amorphous InGaZnO4 (cooled at 3 K/ps), Ga atom (bonded to 4 O; 3.41 Å from the defect) at an O vacancy holding one H (charge -1; as H on metal; the missing O was bonded to 2 In and 1 Ga; nearest metals Ga at 1.5 Å, In at 1.8 Å, In at 2.3 Å, Zn at 3.1 Å and Zn at 3.2 Å) by r²SCAN (remark: such values missed their lab check; a learned potential made the glass; it may ionize in a larger cell; metals trap two of the electrons, and in HSE06 such forms are almost never as stable as charge +1) → ⁷¹Ga C_Q -16.9 MHz, η_Q 0.84
amorphous oxide with a metal composition of In:Ga:Zn = 1:4:1, Ga atom (bonded to 5 O; 3.64 Å from the defect) at an O vacancy holding one H (charge -1; as H on metal; the missing O was bonded to 3 Ga; nearest metals Ga at 1.8 Å, Ga at 2.2 Å, Ga at 2.4 Å, Ga at 2.8 Å and Zn at 3.2 Å) by HSE06 on r2SCAN geometries (remark: such values missed their lab check; a learned potential made the glass; it may ionize in a larger cell; metals trap two of the electrons, and in HSE06 such forms are almost never as stable as charge +1) → ⁷¹Ga C_Q 7.3 MHz